- BuNH2 adsorbed on bare Cu(111), associative (non-dissociative) adsorption at 1.14 nm⁻²: r2SCAN+rVV10 deformation energy of the surface 0.08 eV, deformation energy of the adsorbate 0.05 eV, interaction energy of the deformed adsorbate and surface -1.36 eV, nonlocal dispersion term of the adsorption energy -0.45 eV
- SiMeCl3 adsorbed on Ru(0001), with a full layer of H in fcc hollows, associative (non-dissociative) adsorption at 0.99 nm⁻²: r2SCAN+rVV10 deformation energy of the surface 0.00 eV, deformation energy of the adsorbate 0.00 eV, interaction energy of the deformed adsorbate and surface -0.44 eV, nonlocal dispersion term of the adsorption energy -0.35 eV
- SiMe3F adsorbed on α-cristobalite SiO2(101) with 2.4 OSiMe3 and 2.4 OH per nm², associative (non-dissociative) adsorption at 0.61 nm⁻²: r2SCAN+rVV10 (remark: distant slab atoms move, so it may depend on the cell's size; one of several forms of this termination) deformation energy of the surface 0.15 eV, deformation energy of the adsorbate 0.02 eV, interaction energy of the deformed adsorbate and surface -0.61 eV, nonlocal dispersion term of the adsorption energy -0.42 eV
- Zr(NMe2)4 adsorbed on hydroxylated monoclinic HfO2(-111), with 2.3 terminal OH, 2.3 bridging OH and 2.3 H2O per nm², coverage 0.76 per nm², intact: r2SCAN+rVV10 (remark: at best metastable, as a reacted form is lower in r2SCAN+rVV10) deformation energy of the surface 2.25 eV, deformation energy of the adsorbate 2.84 eV, interaction energy of the deformed adsorbate and surface -6.86 eV, nonlocal dispersion term of the adsorption energy -1.13 eV
- EtSH adsorbed on β-Si3N4(0001) with 6.0 F and 6.0 NH per nm², coverage 0.67 per nm², intact: r2SCAN+rVV10 deformation energy of the surface 0.03 eV, deformation energy of the adsorbate 0.00 eV, interaction energy of the deformed adsorbate and surface -0.50 eV, nonlocal dispersion term of the adsorption energy -0.22 eV
- fluorine adatom on bare amorphous InGaZnO₄, 0.86/nm² coverage: r2SCAN+rVV10 (remark: one small patch, and a learned potential made the glass) deformation energy of the surface 2.05 eV, interaction energy of the deformed adsorbate and surface -4.88 eV, nonlocal dispersion term of the adsorption energy -0.09 eV, zero-point energy change on adsorption 0.05 eV, highest harmonic wavenumber of the adsorbate 584 cm-1
- Ta(NMe2)5 adsorbed on Si(100)-(2×1), with one H on each dimer atom, associative (non-dissociative) adsorption at 0.85 nm⁻²: r2SCAN+rVV10 deformation energy of the surface 0.02 eV, deformation energy of the adsorbate 0.03 eV, interaction energy of the deformed adsorbate and surface -0.78 eV, nonlocal dispersion term of the adsorption energy -0.64 eV
- Ta(NMe2)5 adsorbed on bare TiN(100), associative (non-dissociative) adsorption at 0.86 nm⁻²: r2SCAN+rVV10 deformation energy of the surface 0.98 eV, deformation energy of the adsorbate 4.74 eV, interaction energy of the deformed adsorbate and surface -7.62 eV, nonlocal dispersion term of the adsorption energy -1.52 eV
- EtOH adsorbed on hydroxylated anatase TiO2(001), with 4.7 terminal OH per nm², associative (non-dissociative) adsorption at 0.78 nm⁻²: r2SCAN+rVV10 (remark: the real surface's reconstruction is left out) deformation energy of the surface 0.46 eV, deformation energy of the adsorbate 0.05 eV, interaction energy of the deformed adsorbate and surface -1.38 eV, nonlocal dispersion term of the adsorption energy -0.25 eV
- octafluorocyclobutane adsorbed on hydroxylated wurtzite ZnO(10-10), with 3.0 terminal OH, 3.0 bridging OH and 3.0 H2O per nm², coverage 0.75 per nm², intact: r2SCAN+rVV10 deformation energy of the surface 0.01 eV, deformation energy of the adsorbate 0.02 eV, interaction energy of the deformed adsorbate and surface -0.59 eV, nonlocal dispersion term of the adsorption energy -0.35 eV
- adsorbed HCl on hydroxylated alpha-Al₂O₃(0001), 15.3 bridging OH/nm², associative (non-dissociative) adsorption at 0.73 nm⁻²: r2SCAN+rVV10 (remark: at best metastable, as a reacted form is lower in r2SCAN+rVV10) deformation energy of the surface 0.19 eV, deformation energy of the adsorbate 0.14 eV, interaction energy of the deformed adsorbate and surface -0.83 eV, nonlocal dispersion term of the adsorption energy -0.12 eV, zero-point energy change on adsorption 0.05 eV, highest harmonic wavenumber of the adsorbate 1724 cm-1
- AlEt3 adsorbed on bare Ti(0001), associative (non-dissociative) adsorption at 0.84 nm⁻²: r2SCAN+rVV10 (remark: the slab's magnetism is unchecked; the slab's magnetism is probably much exaggerated; at best metastable, as a reacted form is lower in r2SCAN+rVV10) deformation energy of the surface 0.53 eV, deformation energy of the adsorbate 2.98 eV, interaction energy of the deformed adsorbate and surface -5.88 eV, nonlocal dispersion term of the adsorption energy -0.70 eV
- ZrCp(NMe2)3 adsorbed on a free monolayer of h-BN, associative (non-dissociative) adsorption at 0.74 nm⁻²: r2SCAN+rVV10 deformation energy of the surface 0.01 eV, deformation energy of the adsorbate 0.09 eV, interaction energy of the deformed adsorbate and surface -0.77 eV, nonlocal dispersion term of the adsorption energy -0.54 eV
- BCl₃ on clean α-MoO₃(010), associative (non-dissociative) adsorption at 0.77 nm⁻²: r2SCAN+rVV10 deformation energy of the surface 0.01 eV, deformation energy of the adsorbate 0.00 eV, interaction energy of the deformed adsorbate and surface -0.32 eV, nonlocal dispersion term of the adsorption energy -0.23 eV, zero-point energy change on adsorption 0.01 eV, highest harmonic wavenumber of the adsorbate 950 cm-1
- Si2Cl6 adsorbed on Ge(100)-(2×1), with one Cl on each dimer atom, coverage 0.78 per nm², intact: r2SCAN+rVV10 deformation energy of the surface 0.01 eV, deformation energy of the adsorbate 0.08 eV, interaction energy of the deformed adsorbate and surface -0.47 eV, nonlocal dispersion term of the adsorption energy -0.35 eV
- N2 adsorbed on bare bixbyite Y2O3(111), coverage 0.52 per nm², intact: r2SCAN+rVV10 deformation energy of the surface 0.00 eV, deformation energy of the adsorbate 0.00 eV, interaction energy of the deformed adsorbate and surface -0.30 eV, nonlocal dispersion term of the adsorption energy -0.10 eV, zero-point energy change on adsorption 0.03 eV, highest harmonic wavenumber of the adsorbate 2415 cm-1